formula  case  functional  remark  result
gaseous Mo(cod)  name: (1,5-cyclooctadiene)molybdenum  ωB97M-V//ωB97X-D3(BJ)  not checked against measurements  vertical ionization energy 6.17 eV
gaseous HfF2(NH2)  name: amidodifluorohafnium  ωB97M-V//ωB97X-D3(BJ)  not checked against measurements  vertical ionization energy 7.39 eV; adiabatic ionization energy 7.14 eV; vertical electron affinity 0.75 eV; adiabatic electron affinity 0.79 eV; anion vertical detachment energy 1.04 eV
gaseous BMe2(OSiH3)  name: dimethyl(siloxy)borane  CCSD(T)//ωB97X-D3(BJ)  not checked against measurements  vertical ionization energy 10.54 eV; adiabatic ionization energy 9.59 eV
gaseous B(vinyl)Cl2  name: dichloro(vinyl)borane  PBE0-D3(BJ)//ωB97X-D3(BJ)  not checked against measurements  vertical ionization energy 10.61 eV; adiabatic ionization energy 9.99 eV; vertical electron affinity 0.49 eV; adiabatic electron affinity 0.81 eV; anion vertical detachment energy 1.00 eV
gaseous Ga(EtCp)  name: (ethylcyclopentadienyl)gallium  r²SCAN-D4//ωB97X-D3(BJ)  not checked against measurements  vertical ionization energy 8.32 eV; adiabatic ionization energy 7.81 eV
gaseous SiFCl2Br  name: bromodichlorofluorosilane  r²SCAN-D4//ωB97X-D3(BJ)  this method's mean absolute error is over its lab check's limit  vertical ionization energy 10.96 eV
gaseous CrO2H(OiPr)  name: hydrido(isopropoxo)dioxochromium  PBE0-D3(BJ)//ωB97X-D3(BJ)  not checked against measurements; the double hybrid and the other functionals disagree  vertical ionization energy 10.84 eV; adiabatic ionization energy (the cation is rearranged) 7.21 eV; vertical electron affinity 2.01 eV; adiabatic electron affinity 2.67 eV; anion vertical detachment energy 3.24 eV
gaseous Ru(C4H6)  name: (butadiene)ruthenium  PBE0-D3(BJ)//ωB97X-D3(BJ)  not checked against measurements  vertical ionization energy 6.36 eV; adiabatic ionization energy 6.29 eV; vertical electron affinity 0.35 eV; adiabatic electron affinity 0.38 eV; anion vertical detachment energy 0.36 eV
gaseous Zr(SiH3)Cl3  name: trichloro(silyl)zirconium  CCSD(T)//ωB97X-D3(BJ)  not checked against measurements  vertical ionization energy 9.61 eV; adiabatic ionization energy 8.97 eV; vertical electron affinity 1.32 eV; adiabatic electron affinity 1.77 eV; anion vertical detachment energy 2.15 eV
gaseous GaMe(OtBu)  name: (tert-butoxo)(methyl)gallium  r²SCAN-D4//ωB97X-D3(BJ)  not checked against measurements  vertical ionization energy 7.28 eV; adiabatic ionization energy 6.34 eV; vertical electron affinity 0.88 eV; adiabatic electron affinity 1.33 eV; anion vertical detachment energy 1.56 eV
gaseous Mo(cod)(CO)  name: carbonyl(1,5-cyclooctadiene)molybdenum  r²SCAN-D4//ωB97X-D3(BJ)  not checked against measurements  vertical ionization energy 6.10 eV; adiabatic ionization energy 5.81 eV; vertical electron affinity 0.40 eV; adiabatic electron affinity 1.02 eV; anion vertical detachment energy 1.52 eV
gaseous MnOF  name: fluorooxomanganese  r²SCAN-D4//ωB97X-D3(BJ)  not checked against measurements  vertical ionization energy 10.31 eV; adiabatic ionization energy 9.91 eV; vertical electron affinity 2.20 eV; adiabatic electron affinity 2.34 eV; anion vertical detachment energy 2.47 eV
gaseous Si(OH)2(OEt)  name: ethoxodihydroxosilicon  CCSD(T)//ωB97X-D3(BJ)  not checked against measurements  vertical ionization energy 7.89 eV; adiabatic ionization energy 6.35 eV; vertical electron affinity 0.66 eV; adiabatic electron affinity 1.40 eV; anion vertical detachment energy 2.40 eV
gaseous WF5(OiPr)  name: pentafluoro(isopropoxo)tungsten  PBE0-D3(BJ)//ωB97X-D3(BJ)  not checked against measurements  vertical ionization energy 11.73 eV; vertical electron affinity 1.75 eV; adiabatic electron affinity 2.26 eV; anion vertical detachment energy 2.90 eV
gaseous Si2F6  name: hexafluorodisilane  B2GP-PLYP-D3(BJ)//ωB97X-D3(BJ)  -  vertical ionization energy 13.00 eV; adiabatic ionization energy 11.46 eV; adiabatic electron affinity 0.49 eV
gaseous Ir(C2H4)(CO)  name: carbonyl(ethylene)iridium  CCSD(T)//ωB97X-D3(BJ)  not checked against measurements  vertical ionization energy 8.07 eV; adiabatic ionization energy 7.64 eV; vertical electron affinity 1.25 eV; adiabatic electron affinity 1.82 eV; anion vertical detachment energy 2.15 eV
gaseous VO(OiPr)2  name: diisopropoxooxovanadium  r²SCAN-D4//ωB97X-D3(BJ)  not checked against measurements  vertical ionization energy 7.70 eV; adiabatic ionization energy 7.45 eV; vertical electron affinity 0.55 eV; adiabatic electron affinity 0.96 eV; anion vertical detachment energy 1.41 eV
gaseous TaCl3(NH2)  name: amidotrichlorotantalum  PBE0-D3(BJ)//ωB97X-D3(BJ)  not checked against measurements  vertical ionization energy 7.12 eV; adiabatic ionization energy 6.69 eV; vertical electron affinity 0.71 eV; adiabatic electron affinity 1.21 eV; anion vertical detachment energy 2.11 eV
gaseous MoCl4Br  name: bromotetrachloromolybdenum  B2GP-PLYP-D3(BJ)//ωB97X-D3(BJ)  not checked against measurements  vertical ionization energy 8.73 eV; adiabatic ionization energy 8.76 eV; vertical electron affinity 3.56 eV; adiabatic electron affinity 3.97 eV; anion vertical detachment energy 4.05 eV
gaseous 4-MeC6H4NH2  name: 4-methylaniline  PBE0-D3(BJ)//ωB97X-D3(BJ)  -  vertical ionization energy 7.56 eV; adiabatic ionization energy 7.21 eV
gaseous Zr(OtBu)2  name: bis(tert-butoxo)zirconium  r²SCAN-D4//ωB97X-D3(BJ)  not checked against measurements  vertical ionization energy 5.56 eV; adiabatic ionization energy 5.37 eV; vertical electron affinity 0.28 eV; adiabatic electron affinity 0.54 eV; anion vertical detachment energy 0.57 eV
gaseous PH2(NMe2)  name: (dimethylamino)phosphine  B2GP-PLYP-D3(BJ)//ωB97X-D3(BJ)  not checked against measurements  vertical ionization energy 8.73 eV; adiabatic ionization energy 7.75 eV
gaseous CoCl3  name: cobalt trichloride  B2GP-PLYP-D3(BJ)//ωB97X-D3(BJ)  not checked against measurements  vertical ionization energy 11.50 eV; adiabatic ionization energy (the cation is rearranged) 10.74 eV; vertical electron affinity 4.14 eV; adiabatic electron affinity 4.54 eV
gaseous CH2C≡CH  name: propargyl radical  ωB97M-V//ωB97X-D3(BJ)  not checked against measurements  vertical ionization energy 8.59 eV; vertical electron affinity 0.67 eV; anion vertical detachment energy 1.51 eV
gaseous TaO(OH)  name: hydroxooxotantalum  ωB97M-V//ωB97X-D3(BJ)  not checked against measurements; spin-contaminated  vertical ionization energy 7.77 eV; adiabatic ionization energy 7.65 eV; vertical electron affinity 0.96 eV; adiabatic electron affinity 1.20 eV; anion vertical detachment energy 1.47 eV
gaseous GeBr2I2  name: dibromodiiodogermane  B2GP-PLYP-D3(BJ)//ωB97X-D3(BJ)  -  vertical ionization energy 9.66 eV
gaseous OSiMe3  name: trimethylsiloxyl radical  B2GP-PLYP-D3(BJ)//ωB97X-D3(BJ)  not checked against measurements  vertical ionization energy 10.20 eV; adiabatic ionization energy (the cation is rearranged) 5.90 eV; vertical electron affinity 2.40 eV; anion vertical detachment energy 3.45 eV
gaseous Co(CO)2(NO)  name: dicarbonyl(nitrosyl)cobalt  PBE0-D3(BJ)//ωB97X-D3(BJ)  not a one-electron transition, so may not be a spectrum's first strong band  vertical ionization energy 8.01 eV
gaseous HfOCl2  name: dichlorooxohafnium  B2GP-PLYP-D3(BJ)//ωB97X-D3(BJ)  not checked against measurements  vertical ionization energy 11.31 eV; adiabatic ionization energy 10.46 eV; vertical electron affinity 2.04 eV; adiabatic electron affinity 2.13 eV; anion vertical detachment energy 2.24 eV
gaseous MoO2I2  name: diiododioxomolybdenum  B2GP-PLYP-D3(BJ)//ωB97X-D3(BJ)  not checked against measurements  vertical ionization energy 9.84 eV; adiabatic ionization energy 9.82 eV; adiabatic electron affinity 2.57 eV
gaseous In(CF3)2  name: bis(trifluoromethyl)indium  r²SCAN-D4//ωB97X-D3(BJ)  not checked against measurements  vertical ionization energy 8.55 eV; adiabatic ionization energy 7.56 eV; vertical electron affinity 2.08 eV; adiabatic electron affinity 2.76 eV; anion vertical detachment energy 3.16 eV
gaseous ZrFCl2  name: dichlorofluorozirconium  B2GP-PLYP-D3(BJ)//ωB97X-D3(BJ)  -  vertical ionization energy 8.10 eV